Relaxed structures from a DFT study of CH3OH adsorbed on Mo(110) precovered with 12.5 CO per nm²

They can include metastable forms and reference structures, such as a clean host or a free molecule. Learned potentials proposed many of the starting structures, and made any amorphous part.

A slab (C15H4Mo64O15), relaxed in rev-vdW-DF2 with the first 32 atoms held:
98
Lattice="10.9074 0 0 -3.6358 10.2836 0 0 0 27.5" pbc="T T F"
Mo 0 0 6
Mo 2.727 0 6
Mo 5.454 0 6
Mo 8.181 0 6
Mo -0.909 2.571 6
Mo 1.818 2.571 6
Mo 4.545 2.571 6
Mo 7.272 2.571 6
Mo -1.818 5.142 6
Mo 0.909 5.142 6
Mo 3.636 5.142 6
Mo 6.363 5.142 6
Mo -2.727 7.713 6
Mo 0 7.713 6
Mo 2.727 7.713 6
Mo 5.454 7.713 6
Mo 0.909 1.285 8.226
Mo 3.636 1.285 8.226
Mo 6.363 1.285 8.226
Mo 9.089 1.285 8.226
Mo 0 3.856 8.226
Mo 2.727 3.856 8.226
Mo 5.454 3.856 8.226
Mo 8.181 3.856 8.226
Mo -0.909 6.427 8.226
Mo 1.818 6.427 8.226
Mo 4.545 6.427 8.226
Mo 7.272 6.427 8.226
Mo -1.818 8.998 8.226
Mo 0.909 8.998 8.226
Mo 3.636 8.998 8.226
Mo 6.363 8.998 8.226
Mo 5.44 0.018 10.437
Mo 10.894 0.019 10.437
Mo 0.014 7.695 10.438
Mo 5.467 7.695 10.437
Mo -0.898 2.562 10.457
Mo 1.816 2.588 10.474
Mo 4.555 2.561 10.456
Mo 7.27 2.587 10.472
Mo 3.637 5.125 10.474
Mo 9.092 5.126 10.472
Mo 0.898 5.152 10.457
Mo 6.352 5.152 10.455
Mo -2.711 7.729 10.453
Mo 2.742 7.728 10.454
Mo -0.924 10.269 10.454
Mo 4.529 10.269 10.454
Mo 2.726 3.857 12.633
Mo 8.18 3.857 12.63
Mo -1.818 8.998 12.612
Mo 0.909 8.998 12.622
Mo 3.636 8.999 12.613
Mo 6.362 8.999 12.622
Mo 0.916 1.258 12.71
Mo 3.648 1.321 12.681
Mo 6.37 1.26 12.71
Mo 9.103 1.32 12.679
Mo 1.806 6.392 12.681
Mo 7.259 6.393 12.676
Mo -0.917 6.454 12.709
Mo 4.537 6.456 12.709
Mo 0 3.857 12.78
Mo 5.45 3.857 12.772
C 1.572 0.446 14.448
C 7.019 0.443 14.448
C 1.117 3.218 14.403
C 6.586 3.203 14.375
C -1.126 4.501 14.392
C 4.34 4.492 14.4
C -1.576 7.267 14.446
C 3.882 7.266 14.448
C 4.181 1.55 14.639
C 9.626 1.551 14.64
C 1.274 6.166 14.641
C 6.723 6.163 14.629
C 0.904 8.999 14.679
C 6.362 8.999 14.679
O 1.446 3.121 15.522
O 6.912 3.115 15.501
O -1.458 4.595 15.514
O 4.016 4.589 15.521
O 1.754 0.158 15.563
O 7.2 0.159 15.565
O -1.76 7.552 15.561
O 3.701 7.551 15.565
O 4.336 1.671 15.777
O 9.771 1.673 15.779
O 1.122 6.048 15.779
O 6.575 6.04 15.769
O 0.903 9 15.828
O 6.361 8.998 15.829
H 7.934 4.229 17.422
H 5.657 4.61 17.938
H 6.165 2.924 18.264
O 7.699 4.356 18.358
C 6.339 3.98 18.537
H 6.108 4.118 19.599

A slab (C15H4Mo64O15), relaxed in rev-vdW-DF2 with the first 32 atoms held:
98
Lattice="10.9074 0 0 -3.6358 10.2836 0 0 0 27.5" pbc="T T F"
Mo 0 0 6
Mo 2.727 0 6
Mo 5.454 0 6
Mo 8.181 0 6
Mo -0.909 2.571 6
Mo 1.818 2.571 6
Mo 4.545 2.571 6
Mo 7.272 2.571 6
Mo -1.818 5.142 6
Mo 0.909 5.142 6
Mo 3.636 5.142 6
Mo 6.363 5.142 6
Mo -2.727 7.713 6
Mo 0 7.713 6
Mo 2.727 7.713 6
Mo 5.454 7.713 6
Mo 0.909 1.285 8.226
Mo 3.636 1.285 8.226
Mo 6.363 1.285 8.226
Mo 9.089 1.285 8.226
Mo 0 3.856 8.226
Mo 2.727 3.856 8.226
Mo 5.454 3.856 8.226
Mo 8.181 3.856 8.226
Mo -0.909 6.427 8.226
Mo 1.818 6.427 8.226
Mo 4.545 6.427 8.226
Mo 7.272 6.427 8.226
Mo -1.818 8.998 8.226
Mo 0.909 8.998 8.226
Mo 3.636 8.998 8.226
Mo 6.363 8.998 8.226
Mo 5.44 0.018 10.437
Mo 10.894 0.019 10.437
Mo 0.014 7.694 10.437
Mo 5.467 7.694 10.437
Mo -0.898 2.562 10.457
Mo 1.817 2.588 10.473
Mo 4.556 2.561 10.457
Mo 7.27 2.588 10.473
Mo 3.637 5.125 10.474
Mo 9.091 5.125 10.473
Mo 0.898 5.151 10.458
Mo 6.351 5.151 10.457
Mo -2.711 7.728 10.454
Mo 2.742 7.727 10.455
Mo -0.924 10.268 10.453
Mo 4.529 10.268 10.453
Mo 2.727 3.856 12.631
Mo 8.18 3.858 12.63
Mo -1.818 8.999 12.612
Mo 0.91 8.999 12.622
Mo 3.636 8.999 12.612
Mo 6.363 8.998 12.621
Mo 0.916 1.257 12.708
Mo 3.649 1.32 12.679
Mo 6.371 1.258 12.71
Mo 9.102 1.321 12.678
Mo 1.806 6.393 12.681
Mo 7.259 6.393 12.679
Mo -0.916 6.456 12.708
Mo 4.538 6.456 12.709
Mo 0 3.858 12.777
Mo 5.454 3.857 12.778
C 1.576 0.45 14.445
C 7.036 0.45 14.445
C 1.134 3.228 14.392
C 6.576 3.215 14.397
C -1.121 4.5 14.397
C 4.34 4.502 14.402
C -1.566 7.272 14.447
C 3.888 7.273 14.447
C 4.181 1.552 14.637
C 9.648 1.552 14.625
C 1.282 6.172 14.647
C 6.734 6.169 14.639
C 0.915 9.005 14.678
C 6.369 9.003 14.677
O 1.483 3.128 15.504
O 6.905 3.12 15.518
O -1.463 4.594 15.513
O 4.016 4.6 15.522
O 1.756 0.167 15.563
O 7.22 0.168 15.562
O -1.747 7.561 15.562
O 3.708 7.563 15.562
O 4.33 1.671 15.776
O 9.796 1.668 15.767
O 1.132 6.057 15.785
O 6.586 6.051 15.779
O 0.917 9.008 15.828
O 6.373 9.007 15.827
H -0.903 3.303 17.788
H 0.774 1.679 17.851
O -0.01 3.627 17.992
C 0.753 2.549 18.529
H 1.777 2.92 18.657
H 0.365 2.225 19.511

A slab (C15H4Mo64O15), relaxed in rev-vdW-DF2 with the first 32 atoms held:
98
Lattice="10.9074 0 0 -3.6358 10.2836 0 0 0 27.5" pbc="T T F"
Mo 0 0 6
Mo 2.727 0 6
Mo 5.454 0 6
Mo 8.181 0 6
Mo -0.909 2.571 6
Mo 1.818 2.571 6
Mo 4.545 2.571 6
Mo 7.272 2.571 6
Mo -1.818 5.142 6
Mo 0.909 5.142 6
Mo 3.636 5.142 6
Mo 6.363 5.142 6
Mo -2.727 7.713 6
Mo 0 7.713 6
Mo 2.727 7.713 6
Mo 5.454 7.713 6
Mo 0.909 1.285 8.226
Mo 3.636 1.285 8.226
Mo 6.363 1.285 8.226
Mo 9.089 1.285 8.226
Mo 0 3.856 8.226
Mo 2.727 3.856 8.226
Mo 5.454 3.856 8.226
Mo 8.181 3.856 8.226
Mo -0.909 6.427 8.226
Mo 1.818 6.427 8.226
Mo 4.545 6.427 8.226
Mo 7.272 6.427 8.226
Mo -1.818 8.998 8.226
Mo 0.909 8.998 8.226
Mo 3.636 8.998 8.226
Mo 6.363 8.998 8.226
Mo 5.44 0.019 10.437
Mo 10.894 0.019 10.437
Mo 0.014 7.694 10.437
Mo 5.467 7.694 10.437
Mo -0.898 2.562 10.458
Mo 1.817 2.587 10.473
Mo 4.556 2.562 10.457
Mo 7.27 2.588 10.474
Mo 3.638 5.125 10.474
Mo 9.091 5.125 10.473
Mo 0.898 5.151 10.457
Mo 6.351 5.151 10.457
Mo -2.712 7.728 10.453
Mo 2.743 7.729 10.453
Mo -0.925 10.268 10.454
Mo 4.53 10.269 10.454
Mo 2.727 3.855 12.631
Mo 8.18 3.857 12.631
Mo -1.818 8.998 12.612
Mo 0.908 8.999 12.621
Mo 3.635 8.997 12.612
Mo 6.362 8.998 12.622
Mo 0.916 1.257 12.709
Mo 3.648 1.319 12.679
Mo 6.37 1.257 12.709
Mo 9.101 1.32 12.681
Mo 1.806 6.391 12.678
Mo 7.258 6.393 12.679
Mo -0.916 6.456 12.708
Mo 4.537 6.455 12.71
Mo 0 3.855 12.777
Mo 5.453 3.856 12.778
C 1.565 0.441 14.447
C 7.019 0.44 14.447
C 1.12 3.214 14.398
C 6.567 3.21 14.402
C -1.135 4.486 14.392
C 4.332 4.497 14.397
C -1.577 7.263 14.444
C 3.871 7.263 14.445
C 4.172 1.545 14.64
C 9.625 1.541 14.647
C 1.258 6.162 14.625
C 6.725 6.162 14.636
C 0.902 8.995 14.677
C 6.356 8.992 14.678
O 1.461 3.12 15.514
O 6.891 3.113 15.522
O -1.483 4.585 15.504
O 4.002 4.593 15.518
O 1.747 0.152 15.563
O 7.199 0.15 15.562
O -1.757 7.546 15.563
O 3.687 7.546 15.562
O 4.321 1.663 15.779
O 9.775 1.656 15.785
O 1.11 6.047 15.767
O 6.576 6.042 15.776
O 0.898 8.991 15.827
O 6.354 8.988 15.828
H 0.891 4.429 17.802
H -0.787 6.05 17.856
O -0.002 4.102 18
C -0.772 5.178 18.532
H 9.11 4.806 18.648
H -0.395 5.499 19.519

A slab (C15H4Mo64O15), relaxed in rev-vdW-DF2 with the first 32 atoms held:
98
Lattice="10.9074 0 0 -3.6358 10.2836 0 0 0 27.5" pbc="T T F"
Mo 0 0 6
Mo 2.727 0 6
Mo 5.454 0 6
Mo 8.181 0 6
Mo -0.909 2.571 6
Mo 1.818 2.571 6
Mo 4.545 2.571 6
Mo 7.272 2.571 6
Mo -1.818 5.142 6
Mo 0.909 5.142 6
Mo 3.636 5.142 6
Mo 6.363 5.142 6
Mo -2.727 7.713 6
Mo 0 7.713 6
Mo 2.727 7.713 6
Mo 5.454 7.713 6
Mo 0.909 1.285 8.226
Mo 3.636 1.285 8.226
Mo 6.363 1.285 8.226
Mo 9.089 1.285 8.226
Mo 0 3.856 8.226
Mo 2.727 3.856 8.226
Mo 5.454 3.856 8.226
Mo 8.181 3.856 8.226
Mo -0.909 6.427 8.226
Mo 1.818 6.427 8.226
Mo 4.545 6.427 8.226
Mo 7.272 6.427 8.226
Mo -1.818 8.998 8.226
Mo 0.909 8.998 8.226
Mo 3.636 8.998 8.226
Mo 6.363 8.998 8.226
Mo 1.804 2.589 10.436
Mo 7.258 2.589 10.437
Mo -3.622 10.265 10.437
Mo 1.832 10.265 10.437
Mo 2.742 0.015 10.454
Mo 8.196 0.015 10.454
Mo 4.529 2.555 10.453
Mo 9.983 2.556 10.454
Mo 0.92 5.132 10.456
Mo 6.374 5.133 10.456
Mo -1.819 5.159 10.474
Mo 3.634 5.159 10.472
Mo 0.001 7.696 10.474
Mo 2.716 7.723 10.457
Mo 5.456 7.697 10.473
Mo 8.17 7.722 10.457
Mo 0.91 1.287 12.622
Mo 3.637 1.286 12.612
Mo 6.363 1.285 12.622
Mo 9.09 1.286 12.612
Mo -0.909 6.428 12.633
Mo 4.545 6.428 12.631
Mo 2.735 3.831 12.708
Mo 8.187 3.828 12.711
Mo 0.012 3.892 12.678
Mo 5.467 3.891 12.677
Mo -1.829 8.964 12.68
Mo 0.902 9.027 12.709
Mo 3.623 8.964 12.68
Mo 6.356 9.026 12.709
Mo 1.816 6.428 12.776
Mo 7.272 6.428 12.778
C 3.4 3.02 14.439
C 8.847 3.019 14.449
C 2.95 5.776 14.382
C 8.396 5.793 14.4
C 0.709 7.066 14.404
C 6.153 7.072 14.399
C 0.251 9.842 14.448
C 5.706 9.843 14.447
C 0.548 4.12 14.634
C 6.008 4.124 14.625
C -2.356 8.741 14.642
C 3.102 8.732 14.642
C 0.92 1.291 14.678
C 6.366 1.287 14.679
O 3.278 5.684 15.506
O 8.725 5.696 15.519
O 0.383 7.163 15.525
O 5.824 7.165 15.519
O 3.584 2.743 15.559
O 9.031 2.733 15.564
O 0.07 10.132 15.563
O 5.526 10.132 15.563
O 0.926 1.295 15.828
O 6.366 1.29 15.829
O 0.7 4.239 15.773
O 6.148 4.248 15.767
O -2.506 8.624 15.78
O 2.954 8.61 15.781
H 4.525 4.788 17.512
H 2.527 3.628 18.019
H 2.339 5.406 18.123
O 4.287 4.69 18.45
C 2.876 4.536 18.543
H 2.635 4.448 19.608

A slab (C15H4Mo64O15), relaxed in rev-vdW-DF2 with the first 32 atoms held:
98
Lattice="10.9074 0 0 -3.6358 10.2836 0 0 0 27.5" pbc="T T F"
Mo 0 0 6
Mo 2.727 0 6
Mo 5.454 0 6
Mo 8.181 0 6
Mo -0.909 2.571 6
Mo 1.818 2.571 6
Mo 4.545 2.571 6
Mo 7.272 2.571 6
Mo -1.818 5.142 6
Mo 0.909 5.142 6
Mo 3.636 5.142 6
Mo 6.363 5.142 6
Mo -2.727 7.713 6
Mo 0 7.713 6
Mo 2.727 7.713 6
Mo 5.454 7.713 6
Mo 0.909 1.285 8.226
Mo 3.636 1.285 8.226
Mo 6.363 1.285 8.226
Mo 9.089 1.285 8.226
Mo 0 3.856 8.226
Mo 2.727 3.856 8.226
Mo 5.454 3.856 8.226
Mo 8.181 3.856 8.226
Mo -0.909 6.427 8.226
Mo 1.818 6.427 8.226
Mo 4.545 6.427 8.226
Mo 7.272 6.427 8.226
Mo -1.818 8.998 8.226
Mo 0.909 8.998 8.226
Mo 3.636 8.998 8.226
Mo 6.363 8.998 8.226
Mo 5.44 0.018 10.437
Mo 10.894 0.019 10.437
Mo 0.014 7.694 10.437
Mo 5.467 7.694 10.437
Mo -0.898 2.562 10.457
Mo 1.817 2.588 10.473
Mo 4.556 2.561 10.457
Mo 7.27 2.588 10.474
Mo 3.637 5.125 10.474
Mo 9.091 5.125 10.473
Mo 0.898 5.151 10.458
Mo 6.352 5.151 10.457
Mo -2.711 7.728 10.454
Mo 2.742 7.727 10.455
Mo -0.924 10.268 10.453
Mo 4.529 10.268 10.453
Mo 2.728 3.856 12.63
Mo 8.181 3.858 12.631
Mo -1.817 8.999 12.611
Mo 0.91 8.999 12.622
Mo 3.636 8.999 12.612
Mo 6.363 8.998 12.621
Mo 0.916 1.257 12.708
Mo 3.649 1.32 12.679
Mo 6.371 1.258 12.71
Mo 9.102 1.321 12.678
Mo 1.806 6.393 12.681
Mo 7.26 6.393 12.679
Mo -0.916 6.456 12.708
Mo 4.538 6.456 12.709
Mo 0 3.858 12.777
Mo 5.454 3.857 12.778
C 1.577 0.449 14.444
C 7.037 0.451 14.445
C 1.135 3.227 14.391
C 6.576 3.216 14.397
C -1.12 4.499 14.398
C 4.34 4.503 14.401
C -1.565 7.272 14.447
C 3.889 7.274 14.447
C 4.182 1.551 14.636
C 9.65 1.551 14.626
C 1.282 6.172 14.647
C 6.735 6.169 14.64
C 0.916 9.004 14.678
C 6.37 9.002 14.677
O 1.485 3.127 15.503
O 6.905 3.12 15.518
O -1.461 4.593 15.514
O 4.016 4.6 15.522
O 1.758 0.167 15.562
O 7.221 0.168 15.562
O -1.746 7.561 15.563
O 3.709 7.563 15.563
O 4.332 1.671 15.776
O 9.799 1.667 15.768
O 1.133 6.057 15.785
O 6.587 6.051 15.779
O 0.918 9.008 15.828
O 6.374 9.007 15.827
H -0.886 3.307 17.811
H 0.786 1.679 17.857
O 0.011 3.632 17.996
C 0.783 2.557 18.526
H 1.812 2.926 18.626
H 0.418 2.245 19.52

A slab (C15H4Mo64O15), relaxed in rev-vdW-DF2 with the first 32 atoms held:
98
Lattice="10.9074 0 0 -3.6358 10.2836 0 0 0 27.5" pbc="T T F"
Mo 0 0 6
Mo 2.727 0 6
Mo 5.454 0 6
Mo 8.181 0 6
Mo -0.909 2.571 6
Mo 1.818 2.571 6
Mo 4.545 2.571 6
Mo 7.272 2.571 6
Mo -1.818 5.142 6
Mo 0.909 5.142 6
Mo 3.636 5.142 6
Mo 6.363 5.142 6
Mo -2.727 7.713 6
Mo 0 7.713 6
Mo 2.727 7.713 6
Mo 5.454 7.713 6
Mo 0.909 1.285 8.226
Mo 3.636 1.285 8.226
Mo 6.363 1.285 8.226
Mo 9.089 1.285 8.226
Mo 0 3.856 8.226
Mo 2.727 3.856 8.226
Mo 5.454 3.856 8.226
Mo 8.181 3.856 8.226
Mo -0.909 6.427 8.226
Mo 1.818 6.427 8.226
Mo 4.545 6.427 8.226
Mo 7.272 6.427 8.226
Mo -1.818 8.998 8.226
Mo 0.909 8.998 8.226
Mo 3.636 8.998 8.226
Mo 6.363 8.998 8.226
Mo -0.906 2.57 10.435
Mo 4.562 2.557 10.441
Mo 7.272 2.565 10.449
Mo 6.359 5.137 10.439
Mo 9.088 5.135 10.435
Mo -2.72 7.71 10.447
Mo 5.457 7.713 10.447
Mo -0.901 10.278 10.446
Mo 1.829 10.276 10.448
Mo 4.555 10.281 10.448
Mo 1.827 2.585 10.458
Mo 3.611 5.137 10.466
Mo 0.902 5.172 10.457
Mo 0.01 7.707 10.462
Mo 2.72 7.697 10.47
Mo -3.628 10.281 10.45
Mo 2.696 3.883 12.576
Mo 0.918 1.3 12.686
Mo 3.641 1.298 12.675
Mo 6.359 1.3 12.692
Mo 9.079 1.286 12.685
Mo -0.009 3.842 12.666
Mo 5.441 3.88 12.671
Mo 8.169 3.865 12.681
Mo -0.887 6.423 12.661
Mo 4.538 6.447 12.664
Mo 7.294 6.438 12.671
Mo -1.793 9.004 12.686
Mo 0.934 8.982 12.681
Mo 3.642 9.015 12.697
Mo 6.386 9.008 12.686
Mo 1.804 6.382 12.805
C 4.467 4.541 14.333
C 0.087 1.869 14.448
C 5.506 1.929 14.432
C 8.262 1.881 14.45
C 2.781 1.992 14.372
C 7.339 4.457 14.445
C -0.718 4.421 14.469
C -1.359 7.055 14.527
C 6.75 7.099 14.51
C 4.025 7.235 14.456
C 0.218 9.498 14.507
C -2.513 9.604 14.487
C 2.887 9.649 14.467
C 5.661 9.643 14.475
O 1.589 6.037 15.02
H 1.433 5.079 15.128
O 2.601 2.298 15.487
O 4.134 4.613 15.456
O -0.07 1.948 15.6
O 8.104 1.998 15.597
O 5.343 2.073 15.577
O -0.876 4.518 15.624
O 7.137 4.55 15.588
O 3.977 7.371 15.611
O -2.646 9.725 15.635
O 0.066 9.677 15.648
O 2.77 9.797 15.618
O 5.524 9.764 15.623
O -1.456 7.198 15.675
O 6.66 7.235 15.659
H 1.53 7.72 16.244
C 1.47 6.638 16.358
H 0.5 6.345 16.773
H 2.298 6.271 16.975
